Calculations on Sc2PtRh7In6 [Pm, no. 6] with HSEsol yield a calculated band gap Eg of 0.00 eV.